At the r2SCAN meta-GGA level, ZrRuRh$_{2}$B [#123] shows an out-of-plane (c-axis) ρλ product of 9.347 10⁻¹⁶ Ω m².
According to HSE06 hybrid DFT, BaLaPt$_{2}$Zn$_{2}$ [#164] has an isotropic shear modulus μ (Hill approximation) of 13.19 GPa, an aggregate Young's modulus Y (VRH) of 37.02 GPa, a single-crystal elastic constant C11 of 97.69 GPa, a single-crystal elastic constant C12 of 81.92 GPa, a single-crystal elastic constant C13 of 42.90 GPa and a single-crystal elastic constant C33 of 70.67 GPa.
According to PET-OMat-S (machine-learned potential), AuTi$_{2}$As$_{3}$ [#115] has an average volume per atom of 17.7 Å^3/atom.
At the r2SCAN meta-GGA level, CaAg$_{2}$Se$_{2}$ [#164] shows a wavenumber of the lowest-lying optical phonon at the Brillouin zone centre (negative if imaginary) of 66.51 cm-1.
At the PBEsol+DMFT level, AlRh$_{2}$Ni [#123] shows a max. long-lived d moment (PM state) of 0.258 Bohr magnetons, a largest instantaneous d-electron local moment of 1.178 Bohr magnetons and a quasiparticle mass renormalization of 1.465.
According to LAK, TiGeSi [#123] has a formation enthalpy of -0.13 eV/atom.
At the r2SCAN meta-GGA level, Y3IrZn2 [P4/mmm] shows a formation enthalpy of -0.58 eV/atom.
According to DFT (PBEsol), Lu4N2S2Se [C2/m] has a m$_{e}$* of 0.80 m_e.
According to DFT (PBEsol), MgZnO$_{2}$ [#129] (P = 2 GPa) has an average volume per atom of 9.4 Å^3/atom.
At the DFT (PBEsol) level, LaScGa$_{2}$ [#225] shows a bulk elastic modulus of 70 GPa.
At the r2SCAN meta-GGA level, chalcopyrite MgSiP$_{2}$ [#122] (P = 0.5 GPa) shows a volume change of -0.623 %.
At the PET-OMAD-S (machine-learned potential) level, CdHgZn$_{2}$Se$_{4}$ [#82] (remark: without LO-TO splitting) shows a top zone-centre optical mode of 217 cm-1.
At the GW (G0W0 from r²SCAN) level, BaVBiO$_{6}$ [#149] shows a calculated electronic band gap of 2.24 eV.
At the mBJ level, La$_{2}$VAsO$_{8}$ [#119] shows a m$_{e}$* of 3.36 m_e.
At the WC level, La$_{4}$AuGa [#123] shows an average volume per atom of 28.2 Å^3/atom.
At the r2SCAN meta-GGA level, YScZn$_{2}$ [#123] shows a crystallographic density D$_{x}$ of 5.363 g/cm³, a ⟨d$_{NN}$⟩ of 2.931 Å, a lattice constant a of 3.449 Å, a lattice constant c of 6.890 Å and an average distance from the Zn site to its 13 nearest neighbors of 3.135 Å.
According to DFT-LDA, GaIn$_{2}$SbTe$_{6}$ [#6] has a density of electronic states g(E) within roughly 0.2 eV on either side of the Fermi level of 0.337 states/eV per atom.
At the PET-OMAD-S+D3(BJ) (machine-learned potential) level, CuAlI4 [I-4] shows a wavenumber of the lowest-lying optical phonon at the Brillouin zone centre (negative if imaginary) of 48.98 cm-1.
According to DFT (PBEsol), ReMo2Mn [F-43m] (remark: not the ground state) has an average volume per atom of 14.2 Å^3/atom.
At the r2SCAN meta-GGA level, In$_{2}$H$_{2}$O$_{2}$SeS [#6] shows a static relative permittivity of 9.3.
At the DFT (PBEsol) level, Ir2CdGa [Cmmm] shows an average volume per atom of 15.0 Å^3/atom.
At the r2SCAN meta-GGA level, Ca2MnI6 [P-31m] (remark: doubtful: it includes the strain energy of another functional's geometry) shows a formation enthalpy of -1.66 eV/atom.
At the DFT-LDA level, TaMoS$_{3}$Te [#156] shows a formation enthalpy of -0.96 eV/atom.
According to r2SCAN meta-GGA, GaAl$_{4}$As$_{4}$Bi [#119] has a crystallographic density D$_{x}$ of 4.655 g/cm³, a ⟨d$_{NN}$⟩ of 2.496 Å, a lattice constant a of 4.105 Å, a lattice constant c of 29.05 Å and an average distance from the Bi site to its 4 nearest neighbors of 2.668 Å.
According to r2SCAN meta-GGA, TaRhCoZn [#119] has an average volume per atom of 13.6 Å^3/atom.
At the HSE06 hybrid DFT level, La$_{2}$Fe$_{2}$Si$_{2}$C [#12] shows a calculated electronic band gap of 0.00 eV.
According to PET-OMat-S (machine-learned potential), LuMgNO [#123] (same cell size and shape as LuFeNO) has a wavenumber of the lowest-lying optical phonon at the Brillouin zone centre (negative if imaginary) of -36.36 cm-1.
At the GAM level, RbBaP [#194] shows a bulk elastic modulus of 24 GPa.
At the DFT (PBEsol) level, AlAsO$_{4}$ [#63] shows a Debye characteristic temperature from elastic data of 613.4 K.
According to r2SCAN meta-GGA, Cd4MgZnSe5Te [Cm] (-3% biaxial strain in the (001) plane, other dimensions held) has a wavenumber of the lowest-lying optical phonon at the Brillouin zone centre (negative if imaginary) of 25.46 cm-1.
According to r2SCAN meta-GGA, Na$_{2}$CdZrO$_{4}$ [#82] (remark: doubtful) has a directionally averaged hole effective mass (harmonic mean) of 2.277 m_e.
At the r²SCAN+D3(BJ) level, I$_{8}$Br$_{3}$Cl [#1] shows an average volume per atom of 41.5 Å^3/atom.